GGA-PBEsol predicts that an interstitial iron atom in bixbyite In2O3 (No. 206) (net charge: +3, number of unpaired electrons: 5) (remark: rough, as an atom is too loosely held to be harmonic) has a force constant k of the Fe–O stretch (3 nearest O atoms) of 5.4 eV/Å², a radial spring constant between iron and the 4th to 6th closest oxygen atoms of -1.8 eV/Å² and a radial force constant of the shortest Fe–In pair of 6.4 eV/Å².